First-principles data

Calculations on CsPbBr3 (P4/mbm) with an optimally tuned hybrid with spin-orbit coupling yield a computed band gap of 2.09 eV.
Calculations on CdClF (P4/nmm) with PBE0 yield a computed band gap of 4.62 eV.
With HSE06 hybrid DFT, we obtain for TiKPSe5 (C2/m) a computed band gap of 1.64 eV.
With r²SCAN+D3, we obtain for Br (Fm-3m) a computed band gap of 0.00 eV.
With r2SCAN meta-GGA, we obtain for NaCl-type LaP a computed band gap of 0.10 eV.
Calculations on NiSe6Br2 (P-1) with HSE06 hybrid DFT yield a computed band gap of 1.78 eV.
Calculations on GaCsGeTe4 (C2) with r²SCAN+rVV10 yield a computed band gap of 0.78 eV.
Calculations on CoAgLiF6 (P4_2nm) with r²SCANh yield a computed band gap of 1.84 eV.